Calculated properties

According to LDA on r2SCAN+rVV10 geometries, a substrate-free ZrO₂ film 8 cation layers thick, cut parallel to the (100) plane of the tetragonal P42/nmc crystal (lattice allowed to relax in the film plane, areas evaluated as cut, nothing adsorbed, axes of the 3.6 × 3.6 × 5.2 Å cell) (remark: not checked against measurements) has an energy of the crystal that it was cut from relative to the bulk monoclinic (P21/c) phase of 54.7 meV per cation.